| Crystal | Case | Theory | Remark | Result |
|---|---|---|---|---|
| substrate-free film of 10 cation layers cut parallel to (0001) from a wurtzite-type GaN crystal (P63mc) | adsorption of OH⁻ at the positive polar face and H⁺ at the opposite face, each at an areal density of 3 per 35 Å², 2×2 cell | r2SCAN+rVV10 | not checked against measurements | polar displacement in the film's middle as a share of the bulk's (along the bulk's direction) 101 %; polar displacement of the cations relative to the anions in the film's middle (in-plane magnitude) 0.000 Å; polar displacement of the cations relative to the anions in the film's middle (toward the positive face) 0.647 Å |
| vacuum-separated ZrO2 (010) slab containing 6 cation planes and constructed from the non-centrosymmetric orthorhombic structure (space group Pca2_1) | biaxially strained by -1.5%, bare surfaces, polar axis [001] | r2SCAN+rVV10 | not checked against measurements | polar displacement in the film's middle as a share of the bulk's (along the bulk's direction) 106 %; polar displacement of the cations relative to the anions in the film's middle (in-plane magnitude) 0.324 Å; polar displacement of the cations relative to the anions in the film's middle (out-of-plane magnitude) 0.000 Å |
| a free-standing (100) film of 6 cation layers cut from polar orthorhombic (Pca21) HfO2 | polar axis c, with 1 × (3 O replaced by 2 N) on each face per 25 Å² cell | r2SCAN+rVV10 | not checked against measurements | polar displacement in the film's middle as a share of the bulk's (along the bulk's direction) 96 %; polar displacement of the cations relative to the anions in the film's middle (in-plane magnitude) 0.276 Å; polar displacement of the cations relative to the anions in the film's middle (out-of-plane magnitude) 0.000 Å |
| a free-standing (011) film of 8 cation layers cut from polar orthorhombic (Pca21) Hf0.5Zr0.5O2 | polar axis c, Hf and Zr in alternate planes, with 2 H2O taken up on each face and 1 × (H⁺ taken off on the positive face and H⁺ added on the negative face) per 37 Å² cell | r2SCAN+rVV10 | not checked against measurements | polar displacement in the film's middle as a share of the bulk's (along the bulk's direction) 105 %; polar displacement of the cations relative to the anions in the film's middle (in-plane magnitude) 0.205 Å; polar displacement of the cations relative to the anions in the film's middle (toward the positive face) 0.221 Å |
| a free-standing (0001) film of 6 cation layers cut from wurtzite (P63mc) AlN | 2×2 cell, with 3 × (Cl⁻ added on the positive face and H⁺ added on the negative face) per 33 Å² cell | r2SCAN+rVV10 | not checked against measurements | polar displacement in the film's middle as a share of the bulk's (along the bulk's direction) 104 %; polar displacement of the cations relative to the anions in the film's middle (in-plane magnitude) 0.000 Å; polar displacement of the cations relative to the anions in the film's middle (toward the positive face) 0.613 Å |